{"compound": "Si(111) whose top-layer Si atoms each carry one H", "system": "etch step (*Si)SiCl3 + Cl2(g) → *SiCl + SiCl4(g) (Cl2 breaking the last Si-Si back bond), 1.15 nm² supercell", "method": "transition-state theory on RPBE//r2SCAN+rVV10", "remark": "r2SCAN+rVV10 missed its lab check on barriers; a lower path may exist", "log10 of the rate per empty site in s⁻¹ for gas-phase reactant at 1 Torr crossing the barrier at 25 °C": -21.4, "log10 of the rate per empty site in s⁻¹ for gas-phase reactant at 1 Torr crossing the barrier at 250 °C": -11.2, "log10 of the rate per empty site in s⁻¹ for gas-phase reactant at 1 Torr crossing the barrier at 600 °C": -5.7}
{"compound": "α-cristobalite SiO2(101) with 2.4 OSiMe3 and 2.4 OH per nm²", "system": "etch step (*O)Si(CH3)3 + COF2(g) → (*O)SiF(CH3)2 + CH3(COF)(g) (COF2 replacing CH3), 1.63 nm² cell", "method": "transition-state theory on ωB97M-V//r2SCAN+rVV10 with a CCSD(T) cluster correction", "remark": "r2SCAN+rVV10 missed its lab check on barriers; the saddle may be that of another motion", "log10 of the rate per empty site in s⁻¹ for gas-phase reactant at 1 Torr crossing the barrier at 25 °C": -26.4, "log10 of the rate per empty site in s⁻¹ for gas-phase reactant at 1 Torr crossing the barrier at 250 °C": -15.0, "log10 of the rate per empty site in s⁻¹ for gas-phase reactant at 1 Torr crossing the barrier at 600 °C": -8.7, "log10 of the surface reaction rate constant in s⁻¹ at 25 °C, from the adsorbed state": -21.1, "log10 of the surface reaction rate constant in s⁻¹ at 250 °C, from the adsorbed state": -7.5, "log10 of the surface reaction rate constant in s⁻¹ at 600 °C, from the adsorbed state": -0.3}